First-principles data

rev-vdW-DF2//r2SCAN+rVV10 predicts that the reaction O-H* + MoCl5 → O-MoCl4* + HCl at a full inhibitor layer of (3-aminopropyl)triethoxysilane (bound by APTES + H* → SiC7H18NO2* + C2H6O; 1.4 per nm²) on amorphous SiO2 with 4.1 OH per nm² (1.45 nm² cell) (remark: not checked against measurements; an unconfirmed saddle; one patch of a glass that a learned potential made; the slab has a lower form) has an ETS relative to the separated reactants of 0.30 eV, an activation energy Ea referenced to the adsorbed state of 0.92 eV and a TS energy on the inhibited surface relative to that on the uninhibited surface, each at its best site of 0.61 eV.